wurtzite AlN with Mg on 8.33% of the cation sites and Ti on 8.33% of the cation sites, (0001) film at 0% biaxial strain, one quasi-random Al40Mg4Ti4N48 cell | DFT-LDA (remark: not checked against measurements) | ε⊥(0) relative to c at fixed strain: 8.93 | c-axis static dielectric constant, strain-clamped: 11.51
GaN (wurtzite, compensated vacancies, cation sites 2.08% vacant, N sites 2.08% vacant), no external stress, supercell composition Ga47N47 | HSE | ε⊥(0) relative to c at fixed strain: 9.29 | c-axis static dielectric constant, strain-clamped: 10.63
La-substituted wurtzite AlN (33.3% cation-site substitution), (0001) film, -1% epitaxial strain, one Al32La16N48 SQS supercell | DFT-LDA (remark: not checked against measurements) | ε⊥(0) relative to c at fixed strain: 16.71 | c-axis static dielectric constant, strain-clamped: 18.26
Ca-Zr co-doped wurtzite AlN with 8.33% Ca and 8.33% Zr on the cation sites, (0001) film, -2% epitaxial strain, one Al40Ca4Zr4N48 SQS supercell | r²SCAN (remark: not checked against measurements) | ε⊥(0) relative to c at fixed strain: 8.81 | c-axis static dielectric constant, strain-clamped: 10.82
wurtzite Al0.75Sc0.25N with B on 12.5% of the cation sites, stress-free, one quasi-random Al30Sc12B6N48 cell | r2SCAN+rVV10 | ε⊥(0) relative to c at fixed strain: 10.60 | c-axis static dielectric constant, strain-clamped: 14.00
wurtzite AlN with La on 16.7% of the cation sites, with the dopants filling whole columns along c, stress-free, Al40La8N48 cell | GGA-PBEsol | ε⊥(0) relative to c at fixed strain: 12.22 | c-axis static dielectric constant, strain-clamped: 12.84
wurtzite AlN with Sc on 41.7% of the cation sites, (0001) film at -3% biaxial strain, one quasi-random Al28Sc20N48 cell | DFT-LDA (remark: not checked against measurements) | ε⊥(0) relative to c at fixed strain: 9.97 | c-axis static dielectric constant, strain-clamped: 12.54
wurtzite ZnO with Mg on 33.3% of the cation sites, (0001) film at -1% biaxial strain, one quasi-random Zn32Mg16O48 cell | r²SCAN (remark: not checked against measurements) | ε⊥(0) relative to c at fixed strain: 7.22 | c-axis static dielectric constant, strain-clamped: 8.06
wurtzite GaN with Sr on 25% of the cation sites and Ge on 25% of the cation sites, stress-free, one quasi-random Ga24Sr12Ge12N48 cell | r2SCAN+rVV10 (remark: not checked against measurements; the gap is narrow, which makes responses unsure) | ε⊥(0) relative to c at fixed strain: 12.69 | c-axis static dielectric constant, strain-clamped: 13.87
wurtzite AlN with Y on 16.7% of the cation sites, with the dopants confined to every second basal plane, stress-free, Al40Y8N48 cell | r2SCAN+rVV10 | ε⊥(0) relative to c at fixed strain: 9.32 | c-axis static dielectric constant, strain-clamped: 10.31
wurtzite-type AlN substituted with beryllium on 18.8% of the cation sites and compensating nitrogen vacancies on 6.25% of the nitrogen sites, unstressed, disorder represented by a single Al39Be9N45 quasirandom cell | DFT-LDA | ε⊥(0) relative to c at fixed strain: 8.00 | c-axis static dielectric constant, strain-clamped: 9.49
silicon-doped wurtzite Al0.67Sc0.33N (6.25% of the cation sites) with 2.08% compensating cation vacancies, unstressed, disorder represented by a single Al28Sc16Si3N48 quasirandom cell | GGA-PBEsol | ε⊥(0) relative to c at fixed strain: 10.28 | c-axis static dielectric constant, strain-clamped: 14.08
silicon-doped wurtzite Al0.67Sc0.33N (12.5% of the cation sites) with 4.17% compensating cation vacancies, unstressed, disorder represented by a single Al24Sc16Si6N48 quasirandom cell | r2SCAN+rVV10 | ε⊥(0) relative to c at fixed strain: 9.85 | c-axis static dielectric constant, strain-clamped: 12.79
wurtzite ZnO with Li on 16.7% of the cation sites and Sc on 16.7% of the cation sites, stress-free, one quasi-random Zn32Li8Sc8O48 cell | GGA-PBEsol (remark: not checked against measurements) | ε⊥(0) relative to c at fixed strain: 9.70 | c-axis static dielectric constant, strain-clamped: 14.94
wurtzite Al0.75Sc0.25N with Y on 8.33% of the cation sites, (0001) film at +3% biaxial strain, one quasi-random Al32Sc12Y4N48 cell | GGA-PBEsol (remark: not checked against measurements) | ε⊥(0) relative to c at fixed strain: 10.77 | c-axis static dielectric constant, strain-clamped: 17.52
Gd-substituted wurtzite GaN (33.3% cation-site substitution), (0001) film, +3% epitaxial strain, one Ga32Gd16N48 SQS supercell | GGA-PBEsol (remark: not checked against measurements) | ε⊥(0) relative to c at fixed strain: 13.66 | c-axis static dielectric constant, strain-clamped: 18.01